Computed values

amorphous SiO2 with 4.1 OH/nm², band of the rock of CH3 bonded to Si (mixed with the antisymmetric Si-C stretch of CH3 bonded to Si; the lower in wavenumber of 2 such; one mode per cell) at the reacting site after the step O-H* + SiMe3(OEt) → O-SiMe2(OEt)* + CH4, cell area 1.5 nm² / r²SCAN+rVV10 (remark: such values missed their lab check in r2SCAN+rVV10; one small patch, and a learned potential made the glass; the product may have lower forms) / harmonic vibrational frequency: 685 cm-1 / vibrational wavenumber in the harmonic approximation with hydrogen exchanged for deuterium: 546 cm-1